Calculated properties

| Compound | Space group | Case | Theory | Result |
|---|---|---|---|---|
| Ga2AlNP2 | Imm2 | -1% biaxial strain in the (001) plane | N12 | energy relative to the unstrained cell 1.828 meV/atom; mean in-plane stress, positive in tension -1.759 GPa |
| rutile GeO2 | P42/mnm | +4.5% shear strain between [001] and [110] | MS1 | energy relative to the unstrained cell 6.543 meV/atom; shear stress 5.500 GPa |